According to HISS, CaRuPb<sub>2</sub>O<sub>6</sub> (R3) (R3-type order, 43% pairs of dissimilar atoms) (remark: doubtful: it includes the strain energy of another functional's geometry) has an energy relative to the R-3 order with 57% unlike pairs of 1.091 meV/atom.